{"formula": "KMn4O12P3", "sg": "Pnma", "xc": "r2SCAN+U", "electrons per atom (filled shells, K 3p)": 6.0, "band centre from the valence band top (filled shells, K 3p) [eV]": -12.37, "electrons per atom (filled shells, Mn 3d)": 5.2, "band centre from the valence band top (filled shells, Mn 3d) [eV]": -2.60, "electrons per atom (filled shells, P 3p)": 1.0, "band centre from the valence band top (filled shells, P 3p) [eV]": -6.48}
{"formula": "Hf2Se4Ti", "sg": "C2/m", "xc": "DFT (r2SCAN)", "field gradient Vzz (Hf) [×10²¹ V/m²]": -12.0, "field gradient's asymmetry (Hf)": 0.09, "quadrupole coupling size (Hf) [MHz]": 977, "highest NQR line (Hf) [MHz]": 209, "field gradient Vzz (Ti) [×10²¹ V/m²]": -2.57, "field gradient's asymmetry (Ti)": 0.75}
{"formula": "Ag3Au4Zn2", "sg": "C2/m", "xc": "DFT (r2SCAN)", "interband ε2 (3 eV)": 5.2, "interband ε2 (5 eV)": 4.2}
{"formula": "CuO8P2Pb2", "sg": "C2/m", "xc": "r2SCAN+U", "electrons per atom (filled shells, P 3p)": 1.0, "band centre from the valence band top (filled shells, P 3p) [eV]": -5.04, "electrons per atom (filled shells, O 2p)": 5.0, "band centre from the valence band top (filled shells, O 2p) [eV]": -2.81}
{"formula": "CeMg2Rh3", "sg": "P-3m1", "xc": "DFT (r2SCAN)", "formation energy [eV per atom]": -0.7}
{"formula": "CrMo14W", "sg": "P4/mmm", "xc": "DFT (r2SCAN)", "volume [Å³ per atom]": 15}
{"formula": "CrMn3Se6", "sg": "R3", "xc": "DFT (r2SCAN)", "volume [Å³ per atom]": 21}
{"formula": "CsAg3Se2", "sg": "C2/m", "xc": "r2SCAN+rVV10", "bulk modulus [GPa]": 36}
{"formula": "Sr3Pt2Sb3", "sg": "Cmcm", "xc": "r2SCAN+rVV10", "wavelength (dip in reflectance) [nm]": 500, "reflectance (dip in reflectance) [%]": 38}
{"formula": "RhSbSe", "sg": "P213", "xc": "DFT (r2SCAN)", "distance to the next valence band [eV]": 0.25}
{"formula": "K2Al2O(PO4)2", "sg": "P-1", "xc": "r2SCAN+SOC", "valence spin splitting [meV]": 0.00, "valence spin splitting coefficient α [eV Å]": 0.00, "conduction spin splitting [meV]": 0.00, "conduction spin splitting coefficient α [eV Å]": 0.00}
{"formula": "Br6Cs2Cu2Pb", "sg": "C2/m", "xc": "r2SCAN+rVV10", "field gradient Vzz (Cs) [×10²¹ V/m²]": 1.19, "field gradient's asymmetry (Cs)": 0.42, "quadrupole coupling size (Cs) [MHz]": 0.098, "highest NQR line (Cs) [MHz]": 0.021, "field gradient Vzz (Pb) [×10²¹ V/m²]": -5.38, "field gradient's asymmetry (Pb)": 0.66}
{"formula": "PPdPtSr", "sg": "Imm2", "xc": "DFT (r2SCAN)", "nearest neighbours (Pt–P) [Å]": 2.29, "nearest neighbours (Pd–P) [Å]": 2.35, "nearest neighbours (Sr–P) [Å]": 3.16}
{"formula": "CaO5Ti2", "sg": "C2", "xc": "DFT (r2SCAN)", "density [g/cm³]": 3.77}
{"formula": "MgPd2Sb2Zr", "sg": "I-42d", "xc": "DFT (r2SCAN)", "formation energy [eV per atom]": -0.8}
{"formula": "BrF5Sn3", "sg": "P21/c", "xc": "r2SCAN shifted to the HSE06 gap", "refractive index at 589 nm (at 30° from a)": 2.03, "refractive index at 589 nm (along b)": 2.07, "refractive index at 589 nm (at 11° from c)": 2.08}
{"formula": "AsC2SV4", "sg": "P-6m2", "xc": "DFT (r2SCAN)", "electrons per atom (filled shells, As 4p)": 3.6, "band centre from the Fermi level (filled shells, As 4p) [eV]": -4.26, "electrons per atom (filled shells, S 3p)": 4.6, "band centre from the Fermi level (filled shells, S 3p) [eV]": -5.77}
{"formula": "CoCrGaO4", "sg": "P4122", "xc": "r2SCAN+U", "largest spin moment within a sphere [μB]": 2.60, "mean spin splitting in the top 1 eV of filled states [eV]": 0.053, "mean spin splitting in the bottom 1 eV of empty states [eV]": 0.049, "best other order less best altermagnet [meV per magnetic atom]": 3.3}
{"formula": "O8SnTaV2", "sg": "Cmmm", "xc": "r2SCAN+U", "electrons per atom (filled shells, Sn 5s)": 0.6, "band centre from the Fermi level (filled shells, Sn 5s) [eV]": -8.44, "electrons per atom (filled shells, Sn 5p)": 0.8, "band centre from the Fermi level (filled shells, Sn 5p) [eV]": -6.12, "electrons per atom (filled shells, Ta 5d)": 2.2, "band centre from the Fermi level (filled shells, Ta 5d) [eV]": -5.88}
{"formula": "YBi15Ti12O48", "sg": "P1", "xc": "DFT (r2SCAN)", "volume [Å³ per atom]": 13}
{"formula": "C14H12Br2N8O4Pd", "sg": "P-1", "xc": "r2SCAN+rVV10", "formation energy [eV per atom]": -0.3}
{"formula": "Sr5Zn6", "sg": "Cmmm", "xc": "DFT (r2SCAN)", "absorption of a small sphere in water (400 to 700 nm) [μm²/μm³]": 44, "absorption of a small sphere in water (700 to 1350 nm) [μm²/μm³]": 5.5}
{"formula": "CaYIn4", "sg": "Pmmm", "xc": "DFT (r2SCAN)", "permittivity at 633 nm (ε1)": -6.0, "permittivity at 633 nm (ε2)": 28}
{"formula": "AuBiLa", "sg": "P63/mmc", "xc": "r2SCAN+rVV10", "absorption of a small sphere in water (400 to 700 nm) [μm²/μm³]": 13, "absorption of a small sphere in water (700 to 1350 nm) [μm²/μm³]": 3.2}